Calculated properties

formula & symmetry & system & functional & remark & result \\
\hline
gas-phase reaction Al(MeCp)(CH3)2 → Al(CH3)2 + MeCp & - & - & a collision-limit estimate on PBE0-D3(BJ) with Lindemann falloff & not checked against measurements & upper-limit log10 k (k in s⁻¹) at 300 °C with 100 Pa of N2 as bath gas -9.1 \\
bare TiN(100) & - & N atom (bonded to H and 2 C, and to Ti of the surface) of intact adsorbed HNMe2, coverage 0.86 per nm² & RPBE ΔSCF on r2SCAN+rVV10 geometries & not checked against measurements; the hole is probably overscreened in this small cell & core-level N 1s binding-energy shift (relative to N bonded to H and 2 C in gaseous HNMe2, after adding the adsorbate-free surface's work function) -1.18 eV \\
AlMe3 adsorbed on bare cubic TaN(100), distorted & - & intact molecule, surface coverage 0.65 nm^-2 & r2SCAN+rVV10 & the thin slab distorts; the surface is metastable, as it has a lower form & adsorbate charge state from Bader charge analysis (net charge, electron gain negative) 0.12 e; Δφ upon adsorption -0.13 eV \\
OH-covered a-SiO2 with 4.1 OH nm⁻² & - & reaction O-H* + SiMe3Cl → O-SiMe3* + HCl (first ligand exchange), periodic surface cell, 1.45 nm² & ωB97M-V//r2SCAN+rVV10 with a CCSD(T) cluster correction & not checked against measurements; one patch of a glass that a learned potential made; the reference surface relaxed to a lower form & adsorption energy of the reactant before it reacts (negative values mean binding) -0.83 eV; energy of reaction between isolated reactants and isolated products -0.33 eV; reaction energy excluding product desorption (separated reactants to adsorbed products) -0.60 eV; desorption energy of the gaseous product 0.27 eV \\
ethylenediamine-promoted Si–O bond hydrolysis of the SiO2 cluster model SiF3-OSiH3 in water & - & microsolvated by 3 extra waters, 1 mol/L etchant, associative route & ωB97M-V/SMD//B3LYP-D4 & this method missed its lab check; the change with temperature is unreliable; another path, with a much lower barrier, may be taken instead & ΔG‡ at 80 °C (maximum rise in G from the reactants or any prior minimum) 40.1 kJ mol⁻¹; log10 of the Eyring rate constant per bond (s⁻¹) at 80 °C and 1 M etchant 6.9 \\
tetragonal ZrO2 (P42/nmc) whose cation sites are 6.25% Gd and 6.25% Sc and whose O sites are 3.12% vacant for charge compensation & - & fully relaxed, single Zr28Gd2Sc2O62 SQS & HSE06 on r2SCAN+rVV10 geometries & not checked against measurements; 4f levels left out & calculated band gap E_g (counting any defect levels) 5.56 eV \\
reactant complex of the gas-phase reaction Hf(CH3O)3Cp + HOSiH2OSiH2OH → Hf(OSiH2OSiH2OH)(CH3O)2Cp + CH3OH & - & singlet; second reactant: a molecular model of a pair of neighbouring silanols; surface modeled: silica & r2SCAN-D4//ωB97X-D3(BJ) & not checked against measurements & enthalpy relative to the separated reactants at 298 K -71.7 kJ mol⁻¹ \\
silicon loss from adsorbed SiCH₃ (SiCH₃* → CH₃* + Si*) on the Co/Si-terminated CoSi(100) slab & - & - & harmonic transition-state theory on r2SCAN+rVV10//rev-vdW-DF2 & the same calculation in rev-vdW-DF2 missed its lab check on barriers; the slab's lower magnetic state isn't used & log10(k_1/s⁻¹), forward step, T = 200 °C 1.5; log10(k_1/s⁻¹), forward step, T = 300 °C 3.4; log10(k_1/s⁻¹), forward step, T = 400 °C 4.8; log10 of the site-normalized backward rate constant in s⁻¹ at unit coverages, 300 °C 5.8 \\
zinc-blende AlAs & F-43m & interstitial H, charge -1 & r2SCAN & - & average net Bader charge of 2 arsenic atoms at a distance of 4.6 Å from the defect centre -1.94 e; net atomic charge from Bader analysis for one Al atom 4.7 Å from the center of the defect 2.00 e \\
isolated neutral Na–P atom pair & - & lowest-energy electronic solution found, head-on encounter, energy as E_CM & scalar-relativistic ωB97M-V & not checked against measurements & distance of closest approach at 1 eV 1.917 Å; distance of closest approach at 3 eV 1.735 Å; distance of closest approach at 10 eV 1.393 Å; distance of closest approach at 30 eV 1.072 Å; distance of closest approach at 100 eV 0.793 Å; distance of closest approach at 300 eV 0.586 Å \\
Mo(N(CH3)2)3(NH3) adsorbed on Mo/N-terminated β-Mo2N(001) & - & - & optB88-vdW//rev-vdW-DF2 & the same calculation in rev-vdW-DF2 missed its lab check & formation energy ΔE_f with respect to solid molybdenum and gaseous CH4, NH3 and H2 2.33 eV \\
gas-phase reaction GaCl3(PMe3) → GaCl3 + PMe3 & - & - & CCSD(T)//PBE0-D3(BJ) & - & bond dissociation enthalpy, ΔH_298 144.4 kJ mol⁻¹ \\
gas-phase ion-pair formation e⁻ + TiCp(OMe) → Ti(OMe)⁺ + Cp⁻ + e⁻ & - & - & ωB97M-V//ωB97X-D3(BJ) & not checked against measurements & minimum energy thermochemically required for the reaction at 0 K 8.83 eV \\
Mg-doped antipolar orthorhombic Pbca HfO2 with 3.12% Mg on the cation sites and 1.56% charge-compensating O vacancies on the O sites & - & in-plane cell vectors of the polar phase's (111) plane scaled by -2% biaxial strain, own orientation of lowest energy, one special quasi-random Hf31MgO63 cell & HSE06 on r2SCAN+rVV10 geometries & not checked against measurements & energy above the polar Pca2_1 film -18.4 meV per formula unit \\
K adatom on a freestanding h-BN monolayer & - & - & rev-vdW-DF2 & a further charge may be stable & equilibrium charge state at midgap 1 e \\
SnI + H⁺ + 2e⁻ channel in the electron ionization of gas-phase SnHI & - & - & B2GP-PLYP-D3(BJ)//ωB97X-D3(BJ) & not checked against measurements & minimum energy thermochemically required for the reaction at 0 K 15.95 eV \\